First-principles data

Calculations on a C atom (bonded to 3 H and Si; one of 2 alike) of intact adsorbed SiMe2Cl2 on Ir(111) with a quarter monolayer of O adsorbed at fcc hollows in a (2×2) pattern (adsorption density 0.98 nm⁻²) with PBEsol ΔSCF on r2SCAN+rVV10 geometries (remark: not checked against measurements; at best metastable, as a reacted form is lower) yield a core-level C 1s binding-energy shift (relative to C bonded to 3 H and Si in gaseous SiMe2Cl2, after adding the adsorbate-free surface's work function) of -0.77 eV.

With DD-r2SCAN, we obtain for an Ag dopant on a Si site in zincblende carborundum (most stable geometry for each charge state) (remark: the spin is unsure; not checked against measurements) a lowest principal value of the elastic dipole (positive if it expands the crystal) (charge -1, Fermi level at the valence band top) of 11.0 eV, a middle principal value of the elastic dipole (positive if it expands the crystal) (charge -1, Fermi level at the valence band top) of 11.0 eV and a highest principal value of the elastic dipole (positive if it expands the crystal) (charge -1, Fermi level at the valence band top) of 18.8 eV.

With r2SCAN+rVV10, we obtain for the band of the O-H stretch of weakly hydrogen-bonded OH bonded to three La (the higher in wavenumber of 2 such; one mode per cell) at the reacting site before the step O-HfCl3* + H2O → O-HfCl2(OH)* + HCl (earlier: HfCl4 binds at O-H and loses Cl as HCl) on hydroxylated (0001) surface of hexagonal La2O3 with 10.0 OH groups per square nanometer (cell area 1.2 nm²) (remark: not checked against measurements; one of several forms of this termination) an infrared intensity (per cell, field normal to the surface) of 15 km/mol.

Calculations on the reaction Al(Me-amd)I* → AlI* + Me-amd* on Al/Cu-terminated η2-CuAl(001) (axes b < c < a) (Me-amd: N,N'-dimethylacetamidinate) with harmonic transition-state theory on optB88-vdW//rev-vdW-DF2 (remark: the same calculation in rev-vdW-DF2 missed its lab check on barriers; the saddle has no imaginary mode on a rigid slab) yield a log10 of the forward rate constant in s⁻¹ (200 °C) of 3.3, a log10 of the forward rate constant in s⁻¹ (300 °C) of 5.1, a log10 of the forward rate constant in s⁻¹ (400 °C) of 6.5 and a log10 of the backward rate constant in s⁻¹ (300 °C, per site at unit coverages) of 6.9.

Calculations on oxygen vacancy (V_O) in the vicinity of the SiO2/Si(001) interface (0.1 Å into the Si from interface 1, total charge 0, reaction: Si-Si + HF → Si-F + H-Si) with HSE (remark: one path at one site in one model; not checked against measurements) yield an energy of the initial state relative to the neutral site alone and HF in the gas of -0.26 eV, an energy of the transition state relative to the neutral site alone and HF in the gas of 1.34 eV and an energy of the final state relative to the neutral site alone and HF in the gas of -0.67 eV.

Calculations on C in an interstitial position in m-zirconium(IV) oxide (net magnetization 1 μB (q = -1), 0 μB (q = -2), metastable geometry for q = -2) with DD-r2SCAN (remark: one charge is never the lowest (negative U)) yield a transition level above valence band (-1/-2) of 4.14 eV and a transition level below conduction band (-1/-2) of 1.87 eV.

Calculations on Si at the symmetric Σ9 (114)[1-10] tilt GB in W (bcc) (occupying W lattice sites, 4.69 solutes per nm²) with LAK + Landauer transport (remark: the same calculation in r2SCAN missed its lab check on pure metals' clean boundaries; may not be converged) yield a specific resistance added to the clean boundary's of 0.98 fΩ m², a specific resistance of 2.53 fΩ m², a mean electron reflection probability of 65.9 % and a Landauer conductance per area of 0.2608 ×10¹⁵ S/m².

With HSE06 ΔSCF on r2SCAN+rVV10 geometries, we obtain for an O atom (in C4H13N2OSn; bonded to H and Sn, and to Ga of the surface) of the adsorbed product of the step O-Sn(NMe2)3* + H2O → O-Sn(NMe2)2(OH)* + HNMe2 (earlier: Sn(NMe2)4 binds at O-H and loses NMe2 as HNMe2) on OH-terminated β-Ga2O3(010) with 5.8 terminal and 5.8 bridging hydroxyls per nm² (adsorption density 0.73 nm⁻²) (remark: not checked against measurements; the product may have lower forms) a core-level O 1s binding-energy shift (relative to O bonded to 2 H in gaseous H2O) of -3.17 eV.

With HSEsol, we obtain for a defect pair of a C dopant on an O site and Na in an interstitial position in low quartz (silicon(IV) oxide) (most stable geometry for each charge state) (remark: the supercell may bias an open shell's anisotropy; not checked against measurements) a slope of the formation energy with tensile biaxial strain in the (001) plane (charge 0) of -95 meV/%, a slope of the formation energy with tensile strain under uniaxial stress along [100] (charge 0, minimum over orientations) of -60 meV/% and a slope of the formation energy with tensile strain under uniaxial stress along [100] (charge 0, maximum over orientations) of -20 meV/%.

Calculations on the reaction AlH3(N(CH3)3)* → AlH3* + N(CH3)3* on Al-terminated Al3Ta(110) precovered with 5.7 I per nm² (surface cell area 1.4 nm²) with harmonic transition-state theory on rev-vdW-DF2 (remark: this method missed its lab check on clean surfaces' barriers; the layer rearranges into a higher form than its reference, and a lower one may exist; an adsorbed state may be short-lived; the surface itself rearranges; only an estimate, as no saddle converged; may be too fast, as any rise to the separated fragments isn't counted) yield a log10 of the forward rate constant in s⁻¹ (200 °C) of 2.0, a log10 of the forward rate constant in s⁻¹ (300 °C) of 4.1 and a log10 of the forward rate constant in s⁻¹ (400 °C) of 5.5.

With PBEsol ΔSCF on r2SCAN geometries, we obtain for a defect pair of a Ge dopant on an Al site and a Hf dopant on an Al site in alpha-aluminum(III) oxide (charge 0, atom: Hf with 6 O at 2.04 to 2.12 Å and 1 Ge at 2.56 Å, part of the defect) (remark: such values missed their lab check, which had only other elements; the frozen core may make Hf's shifts 10 to 20% too large) a core-level Hf 4f binding-energy shift (relative to Hf on Al's site at charge +1) of -1.58 eV.

With HISS, we obtain for oxygen vacancy in 2:1:2 amorphous In-Ga-Zn oxide (In:Ga:Zn cation ratio) (remark: a learned potential made the glass; not checked against measurements; leaves out sites that trap nothing; some of its traps are shallow in r2SCAN, and may ionise in a larger cell) a standard deviation over sites of the transition level (+2/0, after any downhill hop at each charge) of 0.39 eV.

Calculations on F in an interstitial position in cubic ordered Ga0.75Al0.25P (P-43m) (chemically ordered alloy) with r2SCAN with HSE06 band edges (remark: a lower state may be missing) yield a highest stable charge of 1 e and a lowest stable charge of -1 e.

With LAK on r2SCAN geometries, we obtain for heavily silicon-doped BAs (F-43m, 1.1×10²¹ dopant atoms/cm³ on 3.12% of the arsenic sites) (neutral dopants on a regular lattice, r2SCAN cell of the dopant-free crystal, SOC off) (remark: the same calculation in HSE06 missed its lab check) an optical effective mass of the holes of 0.363 m_e and a unscreened plasma energy of 2.08 eV.

Calculations on a suspended 0.59 nm diameter [111]-oriented nanowire of cubic trimolybdenum silicide (Mo3Si) (Pm-3n) (16 atoms per unit cell, composition Mo12Si4) with r²SCAN (remark: magnetic here, unlike the bulk, perhaps spuriously; functionals differ widely on its moments) yield a density of states at the Fermi level (broadened, with the Fermi level inside its gap) of 0.0188 states/(eV atom).

With ωB97X-D3(BJ), we obtain for the gas-phase reaction InH2(CH3) + H2 → InH3 + CH4 a In-C distance (reacting bond in the first reactant) of 2.14 Å, a In-C Mayer bond order (reacting bond in the first reactant) of 1.02, a Hirshfeld charge on the In in the first reactant of 0.50 e, a H-H distance (reacting bond in the second reactant) of 0.76 Å and a H-H Mayer bond order (reacting bond in the second reactant) of 1.00.